| Crystal | Space group | System | experimental value | Functional | Remark | Surface energy [J m⁻²] |
|---|---|---|---|---|---|---|
| ZrNbP | P63mc, #186 | (10-10) slab | - | r2SCAN meta-GGA | - | 1.85 |
| Co2Al3 | P-3m1 | (11-20) surface | - | r2SCAN meta-GGA | - | 1.88 |
| Ta2Nb4OsAu2 | I4/mmm, #139 | (0 0 1) slab | - | r2SCAN meta-GGA | - | 1.83 |
| B2 ScIr | Pm-3m | (211) surface | - | r2SCAN meta-GGA | - | 2.27 |
| D022 titanium trialuminide | - | (0 0 1) slab | - | r2SCAN meta-GGA | - | 1.95 |
| NbRh3B | Pm-3m, #221 | (1 1 0) slab | - | r2SCAN meta-GGA | perhaps lowered by a distortion | 1.48 |
| LaRh3B | Pm-3m | (110) surface | - | r2SCAN meta-GGA | - | 1.89 |
| ScMgIn | P3m1, #156 | (01-11) slab | - | r2SCAN meta-GGA | - | 1.07 |
| HfMoB2 | Amm2, #38 | (0 0 1) slab | - | r2SCAN meta-GGA | - | 3.24 |
| rock-salt niobium carbide | - | (1 0 0) slab | NbC (Fm-3m): mean surface energy = 2.35 J/m² | r2SCAN meta-GGA | - | 1.54 |
| Th2Ru3Ir3B4 | Imm2, #44 | (1 0 1) slab | - | r2SCAN meta-GGA | - | 2.15 |
| MgAl2Ge2 | P-3m1, #164 | (01-11) slab | - | r2SCAN meta-GGA | - | 0.64 |
| zinc-blende mercury selenide | F-43m, #216 | (2 1 1) slab | - | GGA-PBE | - | 0.16 |
| Bi2OCl2F2 | P-1 | (001) surface | - | r2SCAN+rVV10 | - | 0.21 |
| Y3Zn | Pm-3m, #221 | (2 2 1) slab | - | r2SCAN meta-GGA | - | 0.85 |
| NbRhIr2 | P4/mmm, #123 | (1 1 1) slab | - | r2SCAN meta-GGA | - | 2.72 |
| ZrPd2Si2 | I4/mmm, #139 | (1 0 1) slab | - | r2SCAN meta-GGA | - | 1.81 |
| orthorhombic Y2TiO5 | Pnma, #62 | (2 1 0) slab | - | r2SCAN meta-GGA | - | 0.91 |
| Ni2ZnAl2 | P-3m1, #164 | (01-11) slab, non-spin-polarized | - | r2SCAN meta-GGA | - | 1.74 |
| MoOs2B | P-6m2, #187 | (10-11) slab | - | r2SCAN meta-GGA | - | 3.20 |
| PaRu2OsB | P4/mmm | (111) surface | - | r2SCAN meta-GGA | - | 2.56 |
| LiNdS2 | R-3m | (10-17) surface | - | r2SCAN meta-GGA | - | 0.45 |
| L12 PtCu3 | - | (2 1 1) slab | - | r2SCAN meta-GGA | - | 1.89 |
| Cu2Al3 | P-3m1, #164 | (11-20) slab | - | r2SCAN meta-GGA | - | 1.08 |
| hcp ruthenium | - | (10-12) slab | - | r2SCAN meta-GGA | - | 3.34 |
| Cu3Ga | Pm-3m, #221 | (1 1 1) slab | - | r2SCAN meta-GGA | - | 1.24 |
| CuGe2P3 | Cc, #9 | (1 1 -1) slab | - | r2SCAN meta-GGA | - | 0.91 |
| Ti2MoAl | I4/mmm, #139 | (1 1 0) slab | - | r2SCAN meta-GGA | - | 2.48 |
| hcp Hf | P63/mmc | (11-20) surface | - | GGA-PBE | - | 1.84 |
| RuB (ruthenium monoboride) | P63/mmc, #194 | (10-12) slab | - | r2SCAN meta-GGA | - | 2.66 |
| Zr6CoTl2 | P-62m | (10-10) surface | - | r2SCAN meta-GGA | - | 1.41 |
| Nb4Al | I4/mmm, #139 | (1 0 5) slab | - | r2SCAN meta-GGA | - | 2.19 |